Task: estimate the DFT-PBE result for orthorhombic PdIrCo<sub>6</sub> intermetallic (Pmm2) (remark: doubtful: it includes the strain energy of another functional's geometry).
Answer: energy of mixing from IrCo3 and PdCo3 in the P-6m2 structure 18.93 meV/atom